Simulation summary

compound & system & theory & remark & result \\
\hline
a-In-Ga-O (cation ratio In:Ga = 1:5) & In atom (neighbours O at 2.06, 2.07, 2.11, 2.15 and 2.23 Å; nearest metal Ga at 3.08 Å; 3.52 Å from the defect) at an O vacancy (charge +1; the missing O was bonded to 4 Ga; nearest metals Ga at 1.9 Å, Ga at 2.2 Å, Ga at 2.3 Å, Ga at 2.4 Å and Ga at 3.5 Å) & HSE06 on r2SCAN geometries & not checked against measurements; a learned potential made the glass; it may ionize in a larger cell; this method's Ga and In couplings were 30 to 70% too small in two measured radicals; the isotropic part lacks core polarization; this form is never the stable one in HSE06 & ¹¹⁵In isotropic hyperfine coupling constant 97.0 MHz; weakest principal hyperfine coupling to the indium-115 nucleus 96.0 MHz; intermediate-magnitude principal value of the ¹¹⁵In hyperfine tensor 97.0 MHz; ¹¹⁵In hyperfine coupling tensor principal component (largest in magnitude) 98.0 MHz \\
3-atom Cu nucleus on an Ag(111) substrate & lowest-energy isomer identified, without surface reaction & RPBE & the same calculation in r2SCAN+rVV10 missed its lab check & average adatom–adatom binding energy per atom of the cluster, isolated-adatom reference (positive = attractive) 0.22 eV; ΔE for detaching one adatom to infinite separation on the surface 0.47 eV; energy per metal atom referenced to the bulk phase of the metal 0.87 eV; binding energy per atom relative to free atoms (positive = bound) 2.17 eV \\
transition state (TS) for gas-phase formation of Al(NHSi(OSiH3)3)(CH3)2 and CH4 from Al(CH3)3 and Si(NH2)(OSiH3)3 & singlet path; second reactant: a molecular model of an amino group on oxide; surface modeled: silicon oxynitride & ωB97X-D3(BJ) & - & d(H–C) of the forming bond 1.47 angstrom; forming-bond H-C Mayer BO 0.42 \\
Si at the coincidence interface of Al(111) with Ti-terminated TiN(111) & one solute atom per 0.90 nm², matched at 13:12 surface cells, rotated by 16.1°, TiN strained by -1.7% and -1.7% & DFT-PBEsol & not checked against measurements; an idealized interface, with no sites tried inside the TiN & solute segregation energy to the lowest-energy site from a substitutional site in bulk Al (negative if bound) -0.50 eV \\